{"compound": "In8P5Sb3", "space_group": "Pm", "system": "neutral O interstitial, 32-atom cell", "method": "SCAN+rVV10", "calculated E_LUMO − E_HOMO [eV]": 0.000}